Computed values

crystal  space group  theory  E_form [eV per atom]
SbAs2Se6  C2/c, No. 15  r2SCAN+rVV10  -0.05
PrNiSi2  Cmcm  DFT-r2SCAN  -0.83
SrPoS3  Pna2_1, No. 33  r2SCAN+rVV10  -1.03
FeRu5  Amm2  DFT-r2SCAN  0.05
HfCu4Sn  F-43m, No. 216  DFT-r2SCAN  -0.03
C2H8CdN4O8Re2S2  P21/c  r2SCAN+rVV10  -0.87
Na2TlYF8  Pmmm  DFT-r2SCAN  -3.18
PtAu2Zn3  C2/c, No. 15  DFT-r2SCAN  -0.32